Formula & Symmetry & System & Functional & Remark & γ$_{surf}$ [J/m^2] \\
\hline
AgAuTiMg & F$\bar{4}$3m & (110) slab, 11.4-Å-thick slab & GAM & doubtful: it includes the strain energy of another functional's geometry & 1.34 \\
GaRhVTi & F$\bar{4}$3m & (110) slab, 10.8-Å-thick slab & LDA & doubtful: it includes the strain energy of another functional's geometry & 2.31 \\
Au5CuSn6 & P-31m & (10-10) surface, 6.4 Å film & optPBE-vdW & doubtful: it includes the strain energy of another functional's geometry & 0.71 \\
InZn$_5$Zr$_6$ & Immm & (001) slab, 19.6-Å-thick slab & PBEsol & - & 1.80 \\
Al$_4$RuMo & Cmmm & (010) slab, 4.2-Å-thick slab & PBEsol & - & 1.38 \\
TaCs2I6 (1 1 1) surface & No. 225 & t_film = 6.6 Å & r²SCAN & - & 0.07 \\
Al$_3$RhRu$_2$ & P4/mmm & (110) slab, 4.2-Å-thick slab & WC & doubtful: it includes the strain energy of another functional's geometry & 2.69 \\
Ga$_2$SbS$_4$ & I4/m & (100) slab, 7.2-Å-thick slab & rMS-RPBEl & doubtful: it includes the strain energy of another functional's geometry & 0.03 \\